Computed values

## adsorbed OH on θ-phase TaN(0001) with every next-layer N site taken by NH, molecular adsorption, coverage 1.12 nm⁻²
RPBE results
remark: an idealized termination; at best metastable, as a reacted form is lower in r2SCAN+rVV10; a bond of the surface opens
d_min(O_ads-Ta_surf): 1.99 Å